DFT results

[DFT (PBEsol)] Be1 Se1 Te2 Zn2 (P3m1, trigonal): K0 = 57 GPa